Simulation summary

| Compound | Symmetry | System | Functional | Remark | Result |
|---|---|---|---|---|---|
| K1 Sc1 Se2 | R3̄m, no. 166 | keeping the KScS₂ lattice | GGA-PBEsol | - | static permittivity 13.4 |
| Hg5S2Se2Te | R3m | - | HISS | - | calculated band gap 0.00 eV |
| Al2 As4 Sr3 | C2/c, no. 15 | under biaxial strain of +1.5% in the (100) plane, other dimensions fixed | DD-PBE0 | - | calculated band gap 1.82 eV |
| Ca1 Lu1 Se2 | R3̄m, no. 166 | - | rVV10 | - | density of states within about 0.2 eV of the Fermi level 0.370 states/eV per atom; mean Fermi velocity 6.256 10⁵ m/s |
| D0a NbNi₃ | - | under biaxial strain of +0.8% in the (010) plane | HSE | - | density of states within about 0.2 eV of the Fermi level 0.394 states/eV per atom; energy relative to the unstrained cell 1.982 meV/atom; mean in-plane stress, positive in tension 3.374 GPa |
| HfTiNi2Si8 | P2/m | - | DFT-LDA | - | density of states within about 0.4 eV of the Fermi level 0.353 states/eV per atom; energy of mixing from TiNiSi4 and HfNiSi4 in the R-3m structure 4.908 meV/atom |
| WPtAg | P4/nmm | -2.4% biaxial strain in the (001) plane | HSEsol | - | density of states within about 0.2 eV of the Fermi level 0.385 states/eV per atom; energy relative to the unstrained cell 21.31 meV/atom; mean in-plane stress, positive in tension -9.079 GPa |
| Al1 Ca2 O6 V1 | Fm3̄m, no. 225 | - | GGA-PBEsol | - | density 4.093 g/cm³; mean distance to the nearest neighbour 2.011 Å; lattice constant a 7.443 Å; mean distance from the Ca site to its 12 nearest neighbours 2.631 Å |
| SrMg5N2Sb2 | I4/mmm | - | DFT-LDA | - | energy of formation -0.79 eV per atom |
| O3 Sb1 Sc1 | R3m, no. 160 | - | GGA-PBEsol | - | bulk modulus 86 GPa |
| Pb2Zn3Se3Te2 | R3m | - | MACE-MPA-0+D3(BJ) (machine-learned potential) | - | energy of formation -0.38 eV per atom |
| AlVO4 | F-43m | at 4.5 GPa | HSE12s | - | calculated smallest direct gap 5.699 eV |
| Mo1 Se1 Te3 Zr1 | P3m1, no. 156 | - | rev-vdW-DF2 | - | density of states within about 0.2 eV of the Fermi level 0.286 states/eV per atom |
| AlGe | Cmc21 | - | GGA-PBEsol | - | volume 21.4 Å³ per atom |
| In1 Ni9 Sb2 | P3̄m1, no. 164 | - | r²SCAN+rVV10 | - | density of states within about 0.4 eV of the Fermi level 0.644 states/eV per atom |
| Co2 Ir1 Nb1 | P4/mmm, no. 123 | under biaxial strain of -0.8% in the (110) plane | HSEsol | without LO-TO splitting | top optical phonon 277 cm⁻¹ |
| Al1 Cl6 Cs2 Li1 | Fm3̄m, no. 225 | - | GW (G₀W₀@HSE06) | - | calculated band gap 7.05 eV |
| BaMgTeSe | Pm | - | r²SCAN+D4 | - | hole mass (harmonic mean over directions) 0.395 m_e; highest zone-centre vibration of the computed cell 246.3 cm⁻¹ |
| Al1 B4 N5 | I4̄m2, no. 119 | - | r²SCAN | - | volume 6.7 Å³ per atom |
| CaPdAu4 | F-43m | - | PET-OMAD-S (machine-learned potential) | without LO-TO splitting | top optical phonon 238 cm⁻¹ |
| Al2 In1 O6 Sc1 | P3̄m1, no. 164 | under 12 GPa pressure | HSE | - | calculated band gap 5.11 eV |
| NbV2Au3 | P4/mmm | on the lattice of NbV2Rh3 | OFR2 | - | density of states within about 0.2 eV of the Fermi level 0.887 states/eV per atom |
| tetragonal SrHfO₃ | - | under biaxial strain of +0.75% in the (110) plane | GGA-PBEsol | - | lowest optical phonon at the zone centre (negative if imaginary) -75.33 cm⁻¹; mean electronic relative permittivity 4.484; long-wavelength refractive index (mean over directions) 2.118 |
| V3HfCN3 | I4mm | - | MACE-MPA-0 (machine-learned potential) | - | energy of formation -1.02 eV per atom |